Simulation summary

ordered In0.5Al0.5N [P3m1], (11-20) slab, 8.3 Å thick layer
functional: PBE+D3
electron affinity (EA): 4.2 eV

ordered InP0.2As0.8 [I-4], (100) slab, 9.6 Å thick layer
functional: PBEsol
electron affinity (EA): 4.0 eV

GeS, tellurium atom occupying a sulfur lattice site in a sheet, 1 of 16 replaced
functional: PBEsol
electron affinity (EA): 3.3 eV

ordered In0.25Ga0.75Se [Cm], isolated sheet, 1 monolayer
functional: r2SCAN+D3(BJ)
remark: doubtful
electron affinity (EA): 3.8 eV

ordered ScTa0.5Nb0.5O4 [Cmmm], (010) slab, 6.9 Å thick layer
functional: PBE
electron affinity (EA): 4.0 eV

Hf2ZrS6 [R-3], isolated sheet, 2 layers thick
functional: LAK
electron affinity (EA): 5.2 eV

InGaAs2 [Pmn21], (100) surface, 6.2 Å film
functional: LAK
electron affinity (EA): 4.5 eV

scheelite-type NaO4I, (001) slab, 5.9 Å thick layer
functional: r2SCAN
electron affinity (EA): 5.5 eV

chalcostibite CuSbS2, (010) slab, 9.6 Å thick layer
functional: HSE06
electron affinity (EA): 4.3 eV
expt.: CuSbS2 (Pnma): electron affinity = 3.43 eV (XPS)

wurtzite MgO, (10-10) slab, 5.7 Å thick layer
functional: PBE
electron affinity (EA): 2.6 eV
expt.: MgO (Fm-3m): electron affinity = 1 eV

In2AlNP2 [P3m1], (11-20) slab, 3.8 Å thick layer
functional: PBEsol+D3(BJ)
electron affinity (EA): 3.6 eV

ordered In0.75Ga0.25N [R3m], (11-20) slab, 8.6 Å thick layer
functional: r2SCAN+D4
electron affinity (EA): 4.7 eV

PbO, isolated sheet
functional: PBE
electron affinity (EA): 2.0 eV

PbSnSeTe [R3m], (11-20) slab, 8.7 Å thick layer
functional: PBE
electron affinity (EA): 3.9 eV

anatase-type ZrO2, (001) slab, 13.5 Å thick layer
functional: PBEsol
electron affinity (EA): 2.9 eV
expt.: ZrO2 (phase not stated): electron affinity = 2.07 eV

BaSe2 [C2/c], (010) slab, 4.8 Å thick layer
functional: HSE06@PBE
electron affinity (EA): 3.6 eV